Calculated properties

With GGA-PBE, we obtain for W2As3 (C2/m) (+0.8% uniaxial strain along [100]) an electronic density of states near the Fermi level (within about 0.2 eV) of 0.385 states/eV per atom, a ΔE vs. the undeformed cell of 0.416 meV atom⁻¹ and an axial stress under uniaxial loading (tensile positive) of 0.938 GPa.
With GGA-PBEsol, we obtain for L12 TaCo3 (Pm-3m) an a of 3.597 Å, a volumetric mass density of 12.77 g/cm3, a mean NN distance of 2.543 Å, a shortest Ta–X distance (X in the first shell) of 2.543 Å and a longest Ta bond length in the first coordination shell of 2.543 Å. In experiments on TaCo3 (Pm-3m), a = 3.647 Å (α, fcc) and the density is 12.25 g/cm³ (α, Cu3Au type, X-ray density, metastable phase, X-ray diffraction).
Calculations on Co1 Mn1 Ni6 (P4/mmm) with PET-OMat-S (machine-learned potential) yield a bulk modulus B0 of 181 GPa.
Calculations on Hf1 O4 Ti1 (I-4m2) (at 15 GPa) with GW (G0W0@PBE) yield a computed electronic band gap of 3.92 eV. Measurements on Hf1 O4 Ti1 (orthorhombic, Pbcn) find an optical gap of 3.42 eV (nanostructure, nanocrystalline sputtered film, allowed indirect transition, optical transmission).